Simulation summary

1. Y4SnBi2 (I-42d), Pb_Sn, 1/4 substitution: r2SCAN+SOC (remark: doubtful: it includes the strain energy of another functional's geometry) substitution energy E_sub 0.27 eV
2. MnAl12 (Im-3), Ag substituting for Mn, 1 in 4: DFT (r2SCAN) (remark: doubtful) substitution energy E_sub 1.97 eV
3. ordered Sc0.875Ga0.125N (C2/m), O_N (site 2 of 4), 1/24 substitution: DFT (r2SCAN) substitution energy E_sub -3.21 eV
4. MnFe2Pt2Ni (P4/mmm), Al substituting for Fe (site 3 of 3), 1 in 16: DFT (PBEsol) (remark: not the ground state) substitution energy E_sub -1.67 eV
5. V3Te (Pm-3n), Ta substituting for V, 1 in 24: DFT (r2SCAN) substitution energy E_sub 0.60 eV
6. Pt3Ge2 (Cmcm), Re_Pt (10-fold site), 1/18 substitution: DFT (r2SCAN) substitution energy E_sub 1.87 eV
7. pyrochlore scandium disilicate (Fd-3m), La_Sc, 1/8 substitution: DFT (r2SCAN) substitution energy E_sub 1.61 eV
8. HfNi2ZnAl4 (I4/mmm), W substituting for Hf, 1 in 4: hybrid DFT (HSE06) substitution energy E_sub 1.21 eV
9. 1T-niobium disulfide, Ni_Nb, 1/9 substitution: rev-vdW-DF2 (remark: doubtful: it includes the strain energy of another functional's geometry) substitution energy E_sub 2.92 eV
10. YbNi4Cd (F-43m), Cu_Ni, 1/16 substitution: hybrid DFT (HSE06) (remark: doubtful: it includes the strain energy of another functional's geometry) substitution energy E_sub -0.22 eV
11. NbWMoS6 (P3m1), Ta_Nb, 1/4 substitution: MACE-MPA-0 (machine-learned potential) (remark: doubtful: it includes the strain energy of another functional's geometry) substitution energy E_sub -0.18 eV
12. KTcCl3 (Cc), Se_Cl (site 1 of 6), 1/24 substitution: MACE-MPA-0 (machine-learned potential) substitution energy E_sub 0.88 eV